Calculated properties

r²SCAN gives monoclinic Mg8IrGa2 (space group C2/m) a field gradient Vzz (Ga) of 3.86 ×10²¹ V/m², a field gradient's asymmetry (Ga) of 0.76, a quadrupole coupling size (Ga) of 16.0 MHz and a highest NQR line (Ga) of 8.71 MHz.
r²SCAN+rVV10 predicts that monoclinic La6SbAs2P3 (space group C2/m) has an elastic constant (C11) of 157 GPa, an elastic constant (C12) of 27.3 GPa, an elastic constant (C13) of 30.3 GPa, an elastic constant (C22) of 125 GPa, an elastic constant (C23) of 61.1 GPa and an elastic constant (C33) of 123 GPa.
r²SCAN gives tetragonal La2Cu4GaSn3 (space group P-4m2) a resistivity times mean free path along worst axis of 23.3 ×10⁻¹⁶ Ω m².
r²SCAN gives tetragonal LaHfZn2 (space group P4/mmm) a width of hyperbolic range of 0.00 eV and a mean interband ε2 from 800 to 2500 nm of 33.
r²SCAN gives hcp Dy (space group P63/mmc) a reflectance (450 nm) of 56 %, a reflectance (550 nm) of 55 %, a reflectance (633 nm) of 54 % and a reflectance (650 nm) of 54 %.
r²SCAN predicts that hexagonal La5Pb3C (space group P63/mcm) has a formation energy of -0.7 eV per atom.
r²SCAN gives rhombohedral LaZrAs2 (space group R-3m) a plasma frequency of 4.23 eV, a rms Fermi velocity of 6.14 ×10⁵ m/s, a resistivity times mean free path of 17.6 ×10⁻¹⁶ Ω m², a lowest plasma frequency of 4.08 eV, a highest plasma frequency of 4.30 eV and a resistivity times mean free path along best axis of 17.2 ×10⁻¹⁶ Ω m².
r²SCAN gives orthorhombic Ba4Au3Br (space group Cmmm) a bulk modulus of 27 GPa.
r²SCAN gives orthorhombic Ba2PdPtIn4 (space group Amm2) a states at the Fermi level of 0.41 per eV per atom.
r²SCAN predicts that hexagonal Y2MgAl3 (space group P63/mmc) has a colour CIELAB (L*) of 80, a colour CIELAB (a*) of 0.00, a colour CIELAB (b*) of 1 and a colour CIELAB (C*) of 1.
r²SCAN predicts that tetragonal CaTi2Ir2 (space group I4/mmm) has a calculated band gap with spin-orbit coupling of 0.00 eV.
HSE06 gives tetragonal Ce2VCdAs2O2 (space group P-4m2) a calculated band gap of 0.0 eV.
r²SCAN+U predicts that monoclinic Ca5CoO6 (space group C2/m) has a gap slope with pressure of -7.8 meV/GPa, a calculated gap slope with log volume of 0.98 eV, a calculated least direct gap slope with log volume of 0.85 eV, a log moment slope with log volume of -0.02 and a hydrostatic bulk modulus of 125 GPa.
r²SCAN+rVV10 gives monoclinic Cs2CePaSe4 (space group P2/m) a largest spin moment within a sphere of 1.36 μB.
r²SCAN gives monoclinic Ba2Sr3Si4 (space group P21/c) a volume of 33 Å³ per atom.
r²SCAN+rVV10 predicts that rhombohedral NbSeS (space group R3m) has an electrons per atom (filled shells, Nb 4d) of 4.0, an electrons per atom (filled shells, Se 4p) of 4.3, a band centre from the valence band top (filled shells, Se 4p) of -2.64 eV, an electrons per atom (filled shells, S 3p) of 4.4 and a band centre from the valence band top (filled shells, S 3p) of -3.16 eV.
r²SCAN+rVV10 gives monoclinic Ta2WTe6 (space group C2/m) a colour CIELAB (L*) of 69, a colour CIELAB (a*) of 0.00, a colour CIELAB (b*) of 0.00 and a colour CIELAB (C*) of 0.00.
r²SCAN+U predicts that monoclinic SrVO3 (space group P21/m) has a quadrupole coupling size (V) of 3.19 MHz and a highest NQR line (V) of 0.647 MHz.
r²SCAN predicts that orthorhombic Sc2Cu2Zn (space group Immm) has a formation energy of -0.3 eV per atom.
r²SCAN+rVV10 gives triclinic Ca2Al(OH)6Br·2H2O (space group P-1) a nearest neighbours (O–H) of 0.96 Å, a nearest neighbours (Al–O) of 1.90 Å, a nearest neighbours (Ca–O) of 2.34 Å and a nearest neighbours (H–Br) of 2.41 Å.
r²SCAN+U+rVV10 predicts that rhombohedral ferric bromide (FeBr3) (space group R-3) has a bulk over shear modulus of 1.66, a longitudinal sound speed of 2.73 km/s, a transverse sound speed of 1.58 km/s, a mean sound speed of 1.75 km/s, a Debye temperature of 173 K and a minimum lattice thermal conductivity of 0.36 W/(m K).
r²SCAN+rVV10 gives triclinic C36H34N2NiO6 (space group P-1) an electrons per atom (filled shells, C 2p) of 2.8, a band centre from the valence band top (filled shells, C 2p) of -5.27 eV, an electrons per atom (filled shells, O 2p) of 4.7 and a band centre from the valence band top (filled shells, O 2p) of -3.98 eV.
r²SCAN+rVV10 predicts that monoclinic Ac6AsP5 (space group C2/m) has a formation energy of -1.8 eV per atom.
r²SCAN+U gives hexagonal Na5Co3F12 (space group P-62m) a nearest neighbours (Co–F) of 1.94 Å and a nearest neighbours (Na–F) of 2.27 Å.
r²SCAN+rVV10 shifted to the HSE06 gap gives triclinic C14H10N4O4 (space group P-1) a refractive index at long wavelengths of 1.74, an electronic permittivity of 3.01, a refractive index at 589 nm of 1.77, a birefringence at long wavelengths of 0.470, a birefringence at 589 nm of 0.511 and a Abbe number of 28.
r²SCAN predicts that monoclinic Y4ScS7 (space group Cm) has a field gradient Vzz (Sc) of 0.57 ×10²¹ V/m², a field gradient's asymmetry (Sc) of 0.20, a quadrupole coupling size (Sc) of 3.01 MHz and a highest NQR line (Sc) of 0.642 MHz.
r²SCAN+rVV10 gives trigonal Gd2SbI2 (space group P-3m1) a reflectance (450 nm) of 19 %, a reflectance (550 nm) of 32 %, a reflectance (633 nm) of 32 % and a reflectance (650 nm) of 29 %.
r²SCAN+U gives monoclinic Li4CrTaO6 (space group C2) a distance to the next valence band of its spin of 0.01 eV.
r²SCAN+rVV10 gives Sr2IrBiN (space group P4/mmm) a nearest neighbours (Ir–N) of 1.86 Å, a nearest neighbours (Sr–N) of 2.87 Å and a nearest neighbours (Sr–Bi) of 3.42 Å.
HSE06 gives monoclinic C8H6Mn2O6S3 (space group P21/m) a calculated least direct gap of 3.72 eV and a calculated band gap with spin-orbit coupling of 3.69 eV.
r²SCAN+rVV10 gives monoclinic ordered VTe0.5Se1.5 (space group Pm) an elastic constant (C44) of 16.3 GPa, an elastic constant (C55) of 12.2 GPa, an elastic constant (C66) of 47.9 GPa, an elastic constant (C15) of 4.0 GPa, an elastic constant (C25) of -5.6 GPa and an elastic constant (C35) of -1.2 GPa.
r²SCAN+rVV10 predicts that LiGdTe2 (space group R-3m) has a nearest neighbours (Li–Te) of 3.04 Å and a nearest neighbours (Gd–Te) of 3.10 Å.